Formula, Space group, System, Theory, Remark, Result
KTl3Se2, C2/m, -, r2SCAN+rVV10, -, formation energy -0.6 eV atom⁻¹
Ba₃Y₂O₆, I4/mmm, native O interstitial, "the study of a defect (r2SCAN, against HSE06's band edges)", -, "formation energy of the defect with the Fermi level at mid-gap, under growth conditions that favour it -1.08 eV; formation energy of the interstitial with the Fermi level at midgap, referenced to the pure element -2.18 eV"
Ag₉Si₂O₈(NO₃), P1, (01-1) surface, r2SCAN, may be polar, surface formation energy 0.5 J m-2
(102) ZnGa₂SiP₄ surface, I-42m, -, r2SCAN, -, surface formation energy 1.0 J m-2